AlCuLaSi2 (I-4m2) / r2SCAN+SOC / energy of formation -0.51 eV per atom
F8Mg2NiZn (P-1) / GGA-PBEsol (remark: doubtful) / mean electron mass 7.56 electron masses
Y2PdAs2 (P63mc), (10-10) surface, 3.7 Å film / r²SCAN / density of states within about 0.2 eV of the Fermi level 0.246 states/eV per atom
Sc2Te3 (Immm), (010) surface, 11.5 Å film / HISS / theoretical smallest direct gap 1.582 eV
CNb (P6_3/mmc), neutral Nb vacancy (site 1 of 2), supercell size: 48 atoms, chemical potential limit: Nb-rich / vdW-DF3-opt2 (remark: doubtful: it includes the strain energy of another functional's geometry) / defect formation energy 5.00 eV
ClNaO3 (P2_13), Mg at the Na position, substituted fraction x = 1/8 / r²SCAN / theoretical widest gap near the Fermi level 4.523 eV / theoretical gap between filled and empty levels 0.239 eV
ordered Hf0.75Zr0.25Fe (P4/mmm), Os at the Fe position (next to 4 Hf and 4 Zr), substituted fraction x = 1/16 / GGA-PBEsol / substitution energy -0.49 eV
GeLaNi(11-20) surface (P6_3/mmc), 8.2 Å thin film / GGA-PBEsol / density of states within about 0.2 eV of the Fermi level 1.103 states/eV per atom
AgAl4Cu2Ir (P3m1) / HSE / density of states within about 0.4 eV of the Fermi level 0.191 states/eV per atom
AgIn5Ni2Pd2 (P3m1), neutral In vacancy (site 5 of 5), supercell size: 30 atoms / r²SCAN / mean outward shift of the defect site's first shell of neighbours -0.086 Å / largest shift of a host atom 0.237 Å
Be2Zr (Cmmm) / GGA-PBEsol / density of states within about 0.4 eV of the Fermi level 0.723 states/eV per atom
C5Ge2Si5 (P3m1), neutral native Si interstitial, 48-atom host supercell, chemical potentials taken from the elemental phases / GGA-PBEsol (remark: doubtful) / defect formation energy 1.14 eV
Ba2Al (C2/m), (010) surface, 6.8 Å film / PET-MAD-S 1.6 (machine-learned potential) / surface energy 0.37 J/m²
MoPd3Pt3(0001) surface (P6_3/m), 6.7 Å thin film / vdW-DF3-opt2 / surface energy 2.03 J/m²
scheelite-type KO4Tc(001) surface, 12.6 Å thin film / GGA-PBEsol / ionization potential 7.64 eV
Ir2TiV6Zr3 (R3m) / GGA-PBEsol / volume 15.7 Å³ per atom